First-principles data

crystal  space group  case  functional  remark  result
anatase TiO2:Ta,Li (3 Ta and 1 Li at Ti sites, 16-formula-unit cell)  -  lowest-energy configuration found, zero stress, Pmm2, a ≤ b along the ideal anatase axes, single domain, 0 K, clamped (constant strain)  LDA  the same calculation in r2SCAN+rVV10 missed its lab check  mean static permittivity 49.1; static permittivity along a 54.9; static permittivity along b 69.5; static permittivity along c 22.9
tetragonal Al3Ru2  I4/mmm, No. 139  C at a vacancy of Al near Al on Ru's site  PBEsol  not checked against measurements  formation energy relative to that of interstitial C next to a vacancy of Ru -0.50 eV
gaseous SiH2(OSiMe3)  -  name: dihydrido(trimethylsiloxo)silicon  G0W0@ωB97X-D3(BJ)//ωB97X-D3(BJ)  not checked against measurements  binding energy of occupied level 1 (counted from the highest, with levels of like energy grouped) 8.2 eV; binding energy of occupied level 2 (counted from the highest, with levels of like energy grouped) 10.8 eV; binding energy of occupied level 3 (counted from the highest, with levels of like energy grouped) 11.0 eV; binding energy of occupied level 4 (counted from the highest, with levels of like energy grouped) 11.9 eV; binding energy of occupied level 5 (counted from the highest, with levels of like energy grouped) 12.8 eV; binding energy of occupied level 6 (counted from the highest, with levels of like energy grouped) 13.2 eV
cubic zirconium(IV) carbide  Fm-3m, No. 225  In_{Zr} defect, rich limits from the elemental reference phases or the onset of spontaneous vacancy formation, neglecting secondary compound phases  optB86b-vdW on r2SCAN geometries  not checked against measurements  solution energy (Zr-rich, In from bulk In) 5.30 eV; solution energy (C-rich, In from bulk In) 4.12 eV
CHOH adsorbed on Hf/N-terminated HfN(100)  -  -  r2SCAN+rVV10//rev-vdW-DF2  the same calculation in rev-vdW-DF2 missed its lab check  formation energy (against CH4(g), H2O(g) and H2(g)) 1.84 eV
SiO2/4H-SiC (polar faces, model 4)  -  C atom (bonded to 1 H at 1.08 Å and 3 C at 1.62 to 1.66 Å; 1.2 Å from the defect's centre; 0.9 Å into the 4H-SiC from the interface at the Si face (0001) of 4H-SiC) at a regular C-C bond with added 2 F (charge -2; 0.2 Å into the amorphous SiO2 from the interface at the Si face (0001) of 4H-SiC) in a stack  HSE06 ΔSCF  atoms' shifts narrowly missed their lab check; one small model of the interface; the passivant doesn't stay bonded at the defect  core-level C 1s binding-energy shift (relative to the mean line inside the 4H-SiC without the defect) 1.40 eV
corundum (aluminium oxide)  -  (C_{O} + C_{O}) complex, charge +1, spin 1/2, about C1 symmetry, nucleus: Al with 5 O at 1.84 to 2.02 Å and 1 C at 2.10 Å, 3.0 Å from the atom with the most spin  DD-PBE0 on HSE06 geometries  -  quadrupole coupling eQVzz/h of ²⁷Al -3.37 MHz; net spin on the atom (in its Voronoi cell) 0.068 electrons
amorphous indium gallium zinc oxide with an atomic ratio of In:Ga:Zn = 5:1:6  -  Ga atom (bonded to 4 O; 3.92 Å from the defect) at an O vacancy (charge 0; the missing O was bonded to 4 Zn; nearest metals Zn at 1.6 Å, Zn at 1.6 Å, Zn at 1.7 Å, Zn at 2.1 Å and Ga at 3.5 Å)  r2SCAN  such values missed their lab check; a learned potential made the glass  quadrupole coupling C_Q of ⁷¹Ga -11.0 MHz; field-gradient asymmetry η 0.57